{"formula": "Li2BaSiS4", "sg": "I-42m", "xc": "r2SCAN+rVV10", "highest AO figure of merit for longitudinal acoustic waves [10⁻¹⁵ s³/kg]": 6.17, "max. Brillouin FOM (n⁷p²/ρv) [10⁻⁹ m² s/kg]": 339.7, "orientation-averaged dn/dp [10⁻³ per GPa]": 12.91, "max. stress optical coefficient (SOC) [per TPa]": 10.1}
{"formula": "LaVO4", "sg": "I41/a", "xc": "r2SCAN+rVV10", "highest AO figure of merit for longitudinal acoustic waves [10⁻¹⁵ s³/kg]": 2.27, "max. Brillouin FOM (n⁷p²/ρv) [10⁻⁹ m² s/kg]": 93.0, "orientation-averaged dn/dp [10⁻³ per GPa]": 3.63, "max. stress optical coefficient (SOC) [per TPa]": 9.47}
{"formula": "Ba3(PO4)2", "sg": "R-3m", "xc": "r2SCAN", "highest AO figure of merit for longitudinal acoustic waves [10⁻¹⁵ s³/kg]": 1.46, "max. Brillouin FOM (n⁷p²/ρv) [10⁻⁹ m² s/kg]": 46.9, "orientation-averaged dn/dp [10⁻³ per GPa]": 5.01, "max. stress optical coefficient (SOC) [per TPa]": 2.51}
{"formula": "HfOS", "sg": "P213", "xc": "r2SCAN+rVV10", "highest AO figure of merit for longitudinal acoustic waves [10⁻¹⁵ s³/kg]": 2.29, "max. Brillouin FOM (n⁷p²/ρv) [10⁻⁹ m² s/kg]": 110.1, "orientation-averaged dn/dp [10⁻³ per GPa]": 3.19, "max. stress optical coefficient (SOC) [per TPa]": 4.60}
{"formula": "ordered ZnSe0.2S0.8", "sg": "I-4m2", "xc": "r2SCAN+rVV10", "highest AO figure of merit for longitudinal acoustic waves [10⁻¹⁵ s³/kg]": 2.42, "max. Brillouin FOM (n⁷p²/ρv) [10⁻⁹ m² s/kg]": 66.0, "orientation-averaged dn/dp [10⁻³ per GPa]": 0.01, "max. stress optical coefficient (SOC) [per TPa]": 19.67}
{"formula": "Al2Si2O7", "sg": "C2/c", "xc": "r2SCAN+rVV10", "highest AO figure of merit for longitudinal acoustic waves [10⁻¹⁵ s³/kg]": 0.39, "max. Brillouin FOM (n⁷p²/ρv) [10⁻⁹ m² s/kg]": 22.0, "orientation-averaged dn/dp [10⁻³ per GPa]": 1.22, "max. stress optical coefficient (SOC) [per TPa]": 2.32}